[DFT-LDA] Nb2S (space group P4/nmm): D(E) averaged from about 0.2 eV below to about 0.2 eV above EF = 0.624 states/eV per atom
[HSEsol] NaYSeTe (space group I2_12_12_1), (001) biaxial strain, ε = -0.8%: calculated minimum vertical band gap = 3.208 eV
[DFT-LDA] CsRb2MgBr5 (space group Immm), (100) biaxial strain, ε = -0.75%: E(ε) − E(0) = 0.599 meV atom⁻¹, average in-plane stress (σxx + σyy)/2 (tensile > 0) = -0.379 GPa
[r2SCAN meta-GGA] K3NaSe2 (space group P-4m2), constrained to the K3NaTe2 lattice: calculated minimum vertical band gap = 2.094 eV
[GGA-PBEsol] IrPdGe (space group P-62m): lowest zone-centre optic mode frequency (negative when imaginary) = 45.86 cm-1
[r2SCAN meta-GGA] Ba3BSbO3 (space group P6_3/mmc) (remark: without LO-TO splitting): highest Γ-point phonon frequency = 1187 cm-1
[v2-sregTM] MnIn (space group Pm-3m) (remark: not the ground state): D(E) averaged from about 0.2 eV below to about 0.2 eV above EF = 0.684 states/eV per atom, mean carrier speed at the Fermi energy = 4.099 10⁵ m/s, spin polarisation of the electronic states near the Fermi level = -59.65 %, largest local magnetic moment (spin contribution) = 3.475 μB
[PET-OMat-S (machine-learned potential)] GaIn4As3P2 (space group R3m): cell volume per atom = 27.2 Å³/atom
[DFT-LDA] WCoIrRh (space group I-4m2): D(E) averaged from about 0.2 eV below to about 0.2 eV above EF = 0.867 states/eV per atom, mean carrier speed at the Fermi energy = 3.367 10⁵ m/s, spin polarisation of the electronic states near the Fermi level = -21.64 %, largest local magnetic moment (spin contribution) = 1.250 μB
[SevenNet-l3i5 (machine-learned potential)] PdAuSn4 (space group P4/mmm): cell volume per atom = 24.9 Å³/atom
[TPSS] Pb5S2Te3 (space group C2/m) (remark: doubtful): electron effective mass = 0.14 m_0
[DFT-LDA] Sc3InAl2N6 (space group P3m1): calculated E_gap = 0.49 eV
[GGA-PBEsol] LaZrNi2 (space group Amm2) (remark: without LO-TO splitting): highest Γ-point phonon frequency = 174 cm-1
[PBEsol+D3(BJ)] CaSbO2Cl (space group P2_1/m), (001) biaxial strain, ε = -1%: cell volume per atom = 17.7 Å³/atom
[r2SCAN meta-GGA] AuGaSn (space group F-43m): cell volume per atom = 22.1 Å³/atom
[GGA-PBEsol] NbPd2 (space group Immm), (100) biaxial strain, ε = -3%: D(E) averaged from about 0.2 eV below to about 0.2 eV above EF = 0.602 states/eV per atom, mean carrier speed at the Fermi energy = 4.997 10⁵ m/s, E(ε) − E(0) = 31.08 meV atom⁻¹, average in-plane stress (σxx + σyy)/2 (tensile > 0) = -10.39 GPa
[r2SCAN meta-GGA] RbHPo (space group Amm2): cell volume per atom = 34.1 Å³/atom
[r²SCAN+SOC] Ge6S5Se (space group P-3m1) (remark: doubtful: so small a gap may close between the k-points): calculated E_gap = 0.04 eV
[GGA-PBEsol] MgMn5SSe5 (space group Cm), constrained to the Ca5MgSSe5 lattice: calculated E_gap = 0.16 eV
[HSE06 hybrid DFT] LiFeBr4 (space group I-4) (remark: without LO-TO splitting): highest Γ-point phonon frequency = 301 cm-1
[GGA-PBEsol] LaNiAl3 (space group I-4m2), constrained to the LaNiGa3 lattice (remark: without LO-TO splitting): highest Γ-point phonon frequency = 429 cm-1
[DFT-LDA] MgVGe (space group P4/nmm), at 2 GPa: cell volume per atom = 15.6 Å³/atom
[r²SCAN+SOC] La3YLu2Se3S3 (space group Cm): calculated E_gap = 0.00 eV
[MACE-MPA-0 (machine-learned potential)] MgY2SiO6 (space group I4/m): lowest zone-centre optic mode frequency (negative when imaginary) = -174.4 cm-1
[r2SCAN meta-GGA] Ca2Rh3Ni (space group R-3m), +1% uniaxial strain along [1-100]: lattice parameter along the a axis = 5.343 Å, cell parameter along the c axis = 12.44 Å, calculated density = 7.302 g/cm³, mean NN distance = 2.721 Å, shortest center-to-vertex distance in the Rh coordination polyhedron = 2.579 Å, d_max from Rh to its first coordination shell = 2.671 Å
[PET-OMat-S (machine-learned potential)] Ba2CaWO6 (space group C2/m), -1% uniaxial strain along [001]: E(ε) − E(0) = 0.749 meV atom⁻¹, σ (uniaxial, tension positive) = -1.520 GPa
[r2SCAN meta-GGA] HfNbCr4 (space group F-43m), +3% equibiaxial strain in (110), other strain components zero: D(E) averaged from about 0.2 eV below to about 0.2 eV above EF = 0.591 states/eV per atom, E(ε) − E(0) = 37.26 meV atom⁻¹, average in-plane stress (σxx + σyy)/2 (tensile > 0) = 13.06 GPa
[MACE-MPA-0 (machine-learned potential)] BaSrCu3O5 (space group Amm2), -1% biaxial strain in the (001) plane: lowest zone-centre optic mode frequency (negative when imaginary) = 10.56 cm-1
[MS-B86bl] wurtzite GaP (space group P63mc), +1% biaxial strain in the (11-20) plane: E(ε) − E(0) = 2.932 meV atom⁻¹, average in-plane stress (σxx + σyy)/2 (tensile > 0) = 2.151 GPa
[HSE06 hybrid DFT] Mg3Hg2SSe4 (space group R3m): ΔHf = -0.99 eV atom⁻¹
[r2SCAN meta-GGA] Cu2MgO4 (space group I4_1/amd): cell volume per atom = 11.2 Å³/atom
[GGA-PBEsol] Cs2SrMg2S4 (space group C2/m), (001) biaxial strain, ε = -0.8%: cell volume per atom = 28.5 Å³/atom